When a Mg interstitial defect in m-HfO2 (charge +2, no free-carrier scattering, 1e20 defects/cm³) is calculated with PBEsol (partly with r2SCAN force constants) + T-matrix and Boltzmann transport (remark: the same calculation in r2SCAN missed its lab check on dopants that give free carriers; the defect's scattering is probably a little low; the host's anharmonic force constants fit less well than usual), the average phonon-defect scattering rate at 1.5 THz due to force-constant changes only is 3.6 ns⁻¹, the average phonon-defect scattering rate at 2 THz due to force-constant changes only is 12 ns⁻¹, the average phonon-defect scattering rate at 3 THz due to force-constant changes only is 70 ns⁻¹, the average phonon-defect scattering rate at 4 THz due to force-constant changes only is 79 ns⁻¹, the average phonon-defect scattering rate at 6 THz due to force-constant changes only is 110 ns⁻¹ and the average phonon-defect scattering rate at 8 THz due to force-constant changes only is 110 ns⁻¹.
When N replacing O in ZnO (charge +1, 2 unpaired electrons, no free-carrier scattering, 1e20 defects/cm³) is calculated with r2SCAN + T-matrix and Boltzmann transport (remark: this method missed its lab check on dopants that give free carriers; the defect's scattering is probably a little low; leaves out scattering by the defect's spin or reorientation; the longest shear waves are probably too slow; sensitive to a small gap between the defect's levels), the average phonon-defect scattering rate at 0.5 THz due to force-constant changes only is 0.18 ns⁻¹ and the average phonon-defect scattering rate at 1 THz due to force-constant changes only is 1.9 ns⁻¹.
We ran HSE06 (partly with r2SCAN force constants) + T-matrix and Boltzmann transport on Ir on Al's site in wurtzite AlN in P63mc (charge -1, 3 unpaired electrons, no free-carrier scattering, 1e20 defects/cm³) (remark: the same calculation in r2SCAN missed its lab check on dopants that give free carriers; the defect's scattering is probably a little low; leaves out scattering by the defect's spin or reorientation) and found that its average phonon-defect scattering rate at 2 THz due to force-constant changes only is 0.54 ns⁻¹, its average phonon-defect scattering rate at 3 THz due to force-constant changes only is 4.0 ns⁻¹, its average phonon-defect scattering rate at 4 THz due to force-constant changes only is 51 ns⁻¹, its average phonon-defect scattering rate at 6 THz due to force-constant changes only is 100 ns⁻¹, its average phonon-defect scattering rate at 8 THz due to force-constant changes only is 110 ns⁻¹ and its average phonon-defect scattering rate at 12 THz due to force-constant changes only is 100 ns⁻¹.
We ran r2SCAN + T-matrix and Boltzmann transport on Au replacing Ga in monoclinic Ga2O3 (octahedral Ga site, neutral, 1e20 defects/cm³) (remark: this method missed its lab check; the longest shear waves are probably too slow) and found that its average phonon-defect scattering rate at 1 THz due to force-constant changes only is 0.23 ns⁻¹.